Simulation summary

- IGZO (space group P2/m, monoclinic), oxygen divacancy (V$_\text{O}$–V$_\text{O}$), ordered cation distribution, stable (not metastable) configuration for each charge state: HSE (remark: not checked against measurements) relaxation volume (charge 0) -10.6 Å³, slope of the formation energy with tensile biaxial strain in the (001) plane (charge 0) 217 meV/%, slope of the formation energy with tensile strain under uniaxial stress along [100] (charge 0) 84 meV/%
- tetragonal germania, Cu atom occupying a Ge lattice site (Cu$_\text{Ge}$), lowest-energy configuration for each charge state: DD-r2SCAN (remark: not checked against measurements) relaxation volume (charge -1, Fermi level at the valence band top) 2.1 Å³, relaxation volume (charge -1, Fermi level at the conduction band bottom) -6.3 Å³
- beta-silicon carbide, Mo atom occupying a Si lattice site (Mo$_\text{Si}$), lowest-energy configuration for each charge state: HSE (remark: not checked against measurements) relaxation volume (charge +2, Fermi level at the valence band top) 4.8 Å³, relaxation volume (charge +2, Fermi level at the conduction band bottom) 4.0 Å³, slope of the formation energy with tensile biaxial strain in the (001) plane (charge +2, Fermi level at the valence band top) -93 meV/%, slope of the formation energy with tensile strain under uniaxial stress along [110] (charge +2, Fermi level at the valence band top) -49 meV/%
- wurtzite GaN (space group P63mc), F on N's site, in its lowest form at each charge: HSE (remark: not checked against measurements) relaxation volume (charge +2, Fermi level at the valence band top) 6.9 Å³, relaxation volume (charge +2, Fermi level at the conduction band bottom) 19.1 Å³, slope of the formation energy with tensile biaxial strain in the (001) plane (charge +2, Fermi level at the valence band top) -185 meV/%, slope of the formation energy with tensile strain under uniaxial stress along [100] (charge +2, Fermi level at the valence band top) -63 meV/%
- C54 titanium disilicide (space group Fddd, orthorhombic), vanadium atom occupying a Ti lattice site: r²SCAN (remark: not checked against measurements) relaxation volume -4.8 Å³, slope of the formation energy with tensile biaxial strain in the (001) plane 70 meV/%, slope of the formation energy with tensile strain under uniaxial stress along [100] 33 meV/%
- silicon, substitutional Cu impurity (Cu$_\text{Si}$), lowest-energy configuration for each charge state: DD-r2SCAN (remark: the spin is unsure) relaxation volume (charge +1, Fermi level at the valence band top) -3.3 Å³, relaxation volume (charge +1, Fermi level at the conduction band bottom) -6.0 Å³, slope of the formation energy with tensile biaxial strain in the (001) plane (charge +1, Fermi level at the valence band top, minimum over orientations) -58 meV/%, slope of the formation energy with tensile biaxial strain in the (001) plane (charge +1, Fermi level at the valence band top, maximum over orientations) 194 meV/%, slope of the formation energy with tensile strain under uniaxial stress along [110] (charge +1, Fermi level at the valence band top, minimum over orientations) -27 meV/%, slope of the formation energy with tensile strain under uniaxial stress along [110] (charge +1, Fermi level at the valence band top, maximum over orientations) 91 meV/%
- anatase titanium dioxide (space group I4$_1$/amd, tetragonal), N atom occupying an O lattice site (N$_\text{O}$), lowest-energy configuration for each charge state: DD-r2SCAN (remark: not checked against measurements) relaxation volume (charge -1, Fermi level at the valence band top) 1.7 Å³, relaxation volume (charge -1, Fermi level at the conduction band bottom) 1.9 Å³, slope of the formation energy with tensile biaxial strain in the (001) plane (charge -1, Fermi level at the valence band top) -83 meV/%, slope of the formation energy with tensile strain under uniaxial stress along [100] (charge -1, Fermi level at the valence band top, minimum over orientations) -55 meV/%, slope of the formation energy with tensile strain under uniaxial stress along [100] (charge -1, Fermi level at the valence band top, maximum over orientations) -11 meV/%
- zinc-blende GaP (space group F-43m), Li on Ga's site, in its lowest form at each charge: HSE (remark: not checked against measurements) relaxation volume (charge -1, Fermi level at the valence band top) 1.2 Å³, relaxation volume (charge -1, Fermi level at the conduction band bottom) 4.4 Å³, slope of the formation energy with tensile biaxial strain in the (001) plane (charge -1, Fermi level at the valence band top) -8 meV/%, slope of the formation energy with tensile strain under uniaxial stress along [110] (charge -1, Fermi level at the valence band top, minimum over orientations) -23 meV/%, slope of the formation energy with tensile strain under uniaxial stress along [110] (charge -1, Fermi level at the valence band top, maximum over orientations) 16 meV/%
- B2 NiAl (space group Pm-3m), Ag on Ni's site: GGA-PBEsol (remark: not checked against measurements) relaxation volume 8.0 Å³, slope of the formation energy with tensile biaxial strain in the (001) plane -60 meV/%, slope of the formation energy with tensile strain under uniaxial stress along [100] -18 meV/%
- monoclinic hafnia, F–F complex (F$_\text{i}$–F$_\text{O}$), lowest-energy configuration for each charge state: r²SCAN (remark: not checked against measurements) relaxation volume (charge 0) 1.0 Å³, slope of the formation energy with tensile biaxial strain in the (001) plane (charge 0) 29 meV/%, slope of the formation energy with tensile strain under uniaxial stress along [100] (charge 0) 37 meV/%
- monoclinic zirconium dioxide, missing O atom (V$_\text{O}$), lowest-energy configuration for each charge state: DD-r2SCAN (remark: not checked against measurements) relaxation volume (charge +1, Fermi level at the valence band top) -1.8 Å³, relaxation volume (charge +1, Fermi level at the conduction band bottom) -1.4 Å³
- β-Si3N4 (space group P63/m), As on N's site, in its lowest form at each charge: DD-r2SCAN (remark: not checked against measurements) relaxation volume (charge 0) 12.6 Å³, slope of the formation energy with tensile biaxial strain in the (001) plane (charge 0) -301 meV/%, slope of the formation energy with tensile strain under uniaxial stress along [100] (charge 0, minimum over orientations) -235 meV/%, slope of the formation energy with tensile strain under uniaxial stress along [100] (charge 0, maximum over orientations) 91 meV/%
- bcc tantalum, substitutional Zr impurity (Zr$_\text{Ta}$): GGA-PBEsol (remark: this method missed its lab check) relaxation volume 3.5 Å³, slope of the formation energy with tensile biaxial strain in the (110) plane -43 meV/%, slope of the formation energy with tensile strain under uniaxial stress along [100] -12 meV/%
- Au (space group Fm-3m), Pt on Au's site: r²SCAN (remark: the same calculation in PBEsol missed its lab check) relaxation volume -2.6 Å³, slope of the formation energy with tensile biaxial strain in the (111) plane 13 meV/%, slope of the formation energy with tensile strain under uniaxial stress along [100] 2 meV/%
- L12 Al3Sc (space group Pm-3m), Y on Sc's site: r²SCAN (remark: not checked against measurements) relaxation volume 8.2 Å³, slope of the formation energy with tensile biaxial strain in the (001) plane -77 meV/%, slope of the formation energy with tensile strain under uniaxial stress along [100] -32 meV/%
- copper dialuminide (space group I4/mcm, tetragonal), antisite Cu on the Al sublattice (Cu$_\text{Al}$): r²SCAN relaxation volume (96-site supercell) -4.0 Å³, Bader charge of the antisite Cu atom -0.33 e
- bixbyite indium(III) oxide (space group Ia$\bar{3}$, cubic), oxygen divacancy (V$_\text{O}$–V$_\text{O}$), lowest-energy configuration for each charge state: HSE (remark: not checked against measurements) relaxation volume (charge +2, Fermi level at the valence band top) 2.7 Å³, relaxation volume (charge +2, Fermi level at the conduction band bottom) 14.5 Å³, slope of the formation energy with tensile biaxial strain in the (001) plane (charge +2, Fermi level at the valence band top, minimum over orientations) -44 meV/%, slope of the formation energy with tensile biaxial strain in the (001) plane (charge +2, Fermi level at the valence band top, maximum over orientations) -19 meV/%, slope of the formation energy with tensile strain under uniaxial stress along [110] (charge +2, Fermi level at the valence band top, minimum over orientations) -52 meV/%, slope of the formation energy with tensile strain under uniaxial stress along [110] (charge +2, Fermi level at the valence band top, maximum over orientations) 22 meV/%
- aluminum nitride, Li–B complex (Li$_\text{Al}$–B$_\text{Al}$), lowest-energy configuration for each charge state: HSE (remark: not checked against measurements) relaxation volume (charge -2, Fermi level at the valence band top) -6.2 Å³, relaxation volume (charge -2, Fermi level at the conduction band bottom) -20.1 Å³, slope of the formation energy with tensile biaxial strain in the (001) plane (charge -2, Fermi level at the valence band top) -126 meV/%, slope of the formation energy with tensile strain under uniaxial stress along [100] (charge -2, Fermi level at the valence band top, minimum over orientations) -70 meV/%, slope of the formation energy with tensile strain under uniaxial stress along [100] (charge -2, Fermi level at the valence band top, maximum over orientations) -27 meV/%
- carbon (space group Fd$\bar{3}$m, cubic), substitutional Mg impurity (Mg$_\text{C}$), lowest-energy configuration for each charge state: r²SCAN relaxation volume (charge -2, Fermi level at the valence band top) 11.4 Å³, relaxation volume (charge -2, Fermi level at the conduction band bottom) 9.7 Å³, slope of the formation energy with tensile biaxial strain in the (001) plane (charge -2, Fermi level at the valence band top) -571 meV/%, slope of the formation energy with tensile strain under uniaxial stress along [110] (charge -2, Fermi level at the valence band top) -282 meV/%
- magnesium oxide, Zn atom occupying a Mg lattice site (Zn$_\text{Mg}$), lowest-energy configuration for each charge state: HSE (remark: not checked against measurements) relaxation volume (charge 0) 1.0 Å³, slope of the formation energy with tensile biaxial strain in the (001) plane (charge 0) -14 meV/%, slope of the formation energy with tensile strain under uniaxial stress along [110] (charge 0) -7 meV/%
- Al$_3$Y (space group P6$_3$/mmc, hexagonal), carbon displaced off-center from the aluminum lattice site: r²SCAN (remark: another form has nearly the same energy) relaxation volume (288-site supercell) -5.8 Å³, distance from the defect atom to the nearest Al atom 1.99 Å, displacement of the C defect atom from the center of its site 1.43 Å, Bader charge of the C defect atom -3.26 e
- iridium monosilicide (space group Pnma, orthorhombic), antisite Ir on the Si sublattice (Ir$_\text{Si}$): r²SCAN (remark: the crystal distorts easily, so it may depend on the cell; may depend on the cell's size) relaxation volume (192-site supercell) 2.6 Å³, distance from the defect atom to the nearest Ir atom 2.56 Å, displacement of the Ir defect atom from the center of its site 0.23 Å, Bader charge of the Ir defect atom -0.25 e
- theta-aluminum oxide (space group C2/m, monoclinic), H–Mg complex (H$_\text{i}$–Mg$_\text{Al}$), lowest-energy configuration for each charge state: HSE (remark: not checked against measurements) relaxation volume (charge +1, Fermi level at the valence band top) 8.0 Å³, relaxation volume (charge +1, Fermi level at the conduction band bottom) 15.3 Å³
- α-quartz SiO2 (space group P3221), interstitial H, in its lowest form at each charge: HSE (remark: not checked against measurements) relaxation volume (charge -1, Fermi level at the valence band top) 19.4 Å³, relaxation volume (charge -1, Fermi level at the conduction band bottom) 2.6 Å³, slope of the formation energy with tensile biaxial strain in the (001) plane (charge -1, Fermi level at the valence band top) -68 meV/%, slope of the formation energy with tensile strain under uniaxial stress along [100] (charge -1, Fermi level at the valence band top, minimum over orientations) -70 meV/%, slope of the formation energy with tensile strain under uniaxial stress along [100] (charge -1, Fermi level at the valence band top, maximum over orientations) -7 meV/%
- MnP-type NiSi (space group Pnma), Sn on Ni's site: GGA-PBEsol (remark: not checked against measurements) relaxation volume 15.7 Å³, slope of the formation energy with tensile biaxial strain in the (001) plane -269 meV/%, slope of the formation energy with tensile strain under uniaxial stress along [100] -39 meV/%
- hexagonal lanthana, N atom occupying an O lattice site (N$_\text{O}$), lowest-energy configuration for each charge state: DD-r2SCAN (remark: not checked against measurements) relaxation volume (charge -1, Fermi level at the valence band top) 3.0 Å³, relaxation volume (charge -1, Fermi level at the conduction band bottom) 2.5 Å³, slope of the formation energy with tensile biaxial strain in the (001) plane (charge -1, Fermi level at the valence band top) -79 meV/%, slope of the formation energy with tensile strain under uniaxial stress along [100] (charge -1, Fermi level at the valence band top) -15 meV/%
- gallium arsenide (space group F$\bar{4}$3m, cubic), Sc_Ga at the (111) extrinsic stacking fault, charge state 0: r2SCAN (VASP) relaxation volume (far from the fault) 12.0 Å³
- AuAl2 (space group Fm-3m), interstitial N, another low site, N next to 3 Al and 1 Au, 1.51 Å from the nearest ideal Al site: r²SCAN (remark: rough, from a coarse k-mesh) relaxation volume 9.6 Å³
- ruthenium, F in an interstitial position (F$_\text{i}$), in the lowest-lying minimum on its diffusion path: GGA-PBEsol (remark: this method missed its lab check) relaxation volume 13.0 Å³
- tantalum carbide (space group Fm$\bar{3}$m, cubic), bound B–vacancy pair, with the vacancy on the C site,, B adjacent to 6 Ta: r²SCAN (remark: rough, from a coarse k-mesh) relaxation volume 1.7 Å³
- B2 RuAl (space group Pm-3m), Mg on Ru's site: r²SCAN (remark: not checked against measurements) relaxation volume 5.8 Å³, slope of the formation energy with tensile biaxial strain in the (001) plane -86 meV/%, slope of the formation energy with tensile strain under uniaxial stress along [100] -30 meV/%